Simulation summary

Q: What does rVV10+SOC give for NpI3 (Cmcm, orthorhombic) (remark: doubtful: the cells may be in different spin or electronic states, so their differences needn't come from the stated change)?
A: The calculated E_gap is 0.34 eV.

Task: estimate the HSEsol result for the (11-20) face of TlGdSe2 (R-3m, rhombohedral) (8.3 Å slab).
Answer: conduction band minimum below the vacuum level 2.81 eV

Q: What does DFT (PBEsol) give for a (110) film of BeGeN2 (about 7 Å thick (on the ordered crystal's own axes), with Cd for the outermost Be)?
A: The conduction band minimum below the vacuum level is 3.80 eV.

Q: What does DFT-LDA give for the (001) face of Ir2MgO6 (P4_2/mnm, tetragonal) (13.9 Å slab) (remark: doubtful: it includes the strain energy of another functional's geometry)?
A: The surface energy is 3.03 J m⁻².